Calculated properties

Q: What does r²SCAN+rVV10 shifted to the HSE06 gap give for Ba₂Br₃Cl (P4̄m2)?
A: The refractive index for 589 nm light polarised normal to the c axis is 1.79 and the n (E ∥ c, λ = 589 nm) is 1.80.

Q: What does r2SCAN give for YGaGe (I4₁md)?
A: The (ρλ)_max (worst transport axis) is 36.9 ×10⁻¹⁶ Ω m².